First-principles data

Task: estimate the HSE06 hybrid DFT result for a substitutional Cr impurity at the Mo site in Mo₄MnB₂Si (space group Fmmm, No. 69) (1 out of 16) (remark: not the ground state).
Answer: density of states within about 0.4 eV of the Fermi level 0.366 states/eV per atom, spin polarisation near the Fermi level 26.73 %, net spin moment of the cell 14.19 μB and largest spin moment on one atom 3.300 μB